First-principles data

Pb3Zr2HfO9 in Pm
functional: WC
V/N: 14.4 Å³ per atom